[r2SCAN+U] NiHPO₄·H₂O (Cmc2₁, #36): density = 2.83 g/cm³, energy above competing phases = 11 meV/atom
[r2SCAN] MoCoNi₆ (P6₃/mmc, #194): largest atomic moment = 2.23 μB, magnetisation = 0.58 T, size of the spin polarisation at Fermi level = 12 %, lead of parallel spins over the best other order = 86 meV per magnetic atom
[r2SCAN] Cs₂PoF₆ (Fm3̄m, #225): electronic permittivity by r2SCAN = 2.19
[r2SCAN+rVV10] Ba₃H₄Cl (P3̄1m, #162): volume = 23.3 Å³/atom
[r2SCAN+U] Sr₂MnTiO₆ (P4/mmm, #123): largest atomic moment = 2.53 μB, magnetisation = 0.00 T, lead of parallel spins over the best other order = -47 meV per magnetic atom
[PBE] MgI₂ (P3̄m1, #164): magnetic moment = 0.00 μB/atom
[HSE06 with spin-orbit coupling] CsPbI₃ (R3̄, #148): band gap with spin-orbit coupling in HSE06 = 2.92 eV, spin splitting at the valence edge in HSE06 = 0.000 meV, Rashba coefficient of the valence edge in HSE06 = 0.00 eV Å, spin splitting at the conduction edge in HSE06 = 0.000 meV, Rashba coefficient of the conduction edge in HSE06 = 0.00 eV Å, valley splitting of the valence edge in HSE06 = 0.000 meV
[PBE+U] CsFeO₂ (I4̄2d, #122): volume = 19.1 Å³/atom
[r2SCAN] Fe₂HfO₄ (I4₁/a, #88): largest atomic moment = 3.32 μB, magnetisation = 0.00 T, size of the spin polarisation at Fermi level = 0.0 %, lead of parallel spins over the best other order = -28 meV per magnetic atom
[r2SCAN+U] CrTiO₃ (P1̄, #2): formation energy = -2.75 eV/atom
[r2SCAN] Ca₉Ge (P3̄1m, #162): magnetic moment = 0.21 μB/atom
[r2SCAN] FeTiN₂ (P6₃/mmc, #194): formation energy = -0.98 eV/atom
[r2SCAN+U] K₂NiMnCl₆ (P2₁/c, #14): magnetic moment = 0.00 μB/atom
[r2SCAN+rVV10] K3Tl2Bi3 (Cmcm): formation energy = -0.33 eV/atom
[PBE] CsSmCdSe3 (Cmcm): formation energy = -1.38 eV/atom
[r2SCAN] Re₂NiAl₂ (I4/mmm, #139): shear modulus = 130 GPa, Young's modulus = 328 GPa
[r2SCAN+U, with Eu²⁺ and U = 5 eV] Eu₂AlS₃Br (P2₁, #4): position of the lowest empty 4f level by r2SCAN+U = 10.7 eV, position of the highest filled 4f level by r2SCAN+U = 0.5 eV
[HSE06] ZnBeS₂ (R3m, #160): calculated least direct gap = 4.34 eV
[LDA] perovskite HgTiO₃ (R3̄c, #167): formation energy = -2.18 eV/atom
[r2SCAN] Mn4FeSb5 (P63/mmc): density = 6.93 g/cm³, energy above competing phases = 33 meV/atom, cohesive energy = 3.19 eV/atom, states at Fermi level = 0.63 per eV per atom
[r2SCAN] PbTaF₇ (P2₁/m, #11): density = 7.12 g/cm³, energy above competing phases = -83 meV/atom, cohesive energy = 5.13 eV/atom
[HSE06] SrSn (Cmcm, #63): calculated band gap = 0.00 eV
[LAK] CsNa₅P₂ (Immm, #71): density = 2.10 g/cm³, energy above competing phases = 16 meV/atom
[r2SCAN+U] FeScO3 (P63/mmc): magnetic moment = 0.00 μB/atom
[r2SCAN] K₂WO₄ (C2/m, #12): formation energy = -2.38 eV/atom [measured: formation enthalpy = -1510.3 kJ/mol]
[PBE] La₂AsTe (R3̄m, #166): density = 6.26 g/cm³, cohesive energy = 5.10 eV/atom, states at Fermi level = 0.48 per eV per atom
[r2SCANh] K₂PdH₄ (I4/mmm, #139): formation energy = -0.38 eV/atom
[r2SCAN] LiZn4As3 (R-3m): density = 5.38 g/cm³, energy above competing phases = 29 meV/atom, cohesive energy = 2.35 eV/atom
[PBE] Ti₃B₂N₂ (R3̄m, #166): formation energy = -1.41 eV/atom
[PBE] LaCuZnP2 (P3m1): formation energy = -0.80 eV/atom
[r2SCAN+rVV10] NaCrTiO4 (P21/m): volume = 11.8 Å³/atom
[r2SCAN] RaAc₂O₄ (I4̄2d, #122): magnetic moment = 0.00 μB/atom